DFT results

compound  space group  system  functional  result
Ca5Al2Sb6  Pbam  Sb vacancy, site 4h at 0.02 0.4 0.5  HSE06 hybrid DFT  (+1/0) level relative to the valence band maximum 0.44 eV; (+1/0) level's depth below the conduction band minimum 0.19 eV; (0/-1) level relative to the valence band maximum 0.55 eV; (0/-1) level's depth below the conduction band minimum 0.08 eV
Mg3 Nb2 O8  Cmce  Ti_Nb center  HSE06 hybrid DFT  (0/-1) level relative to the valence band maximum 1.33 eV; (0/-1) level's depth below the conduction band minimum 4.78 eV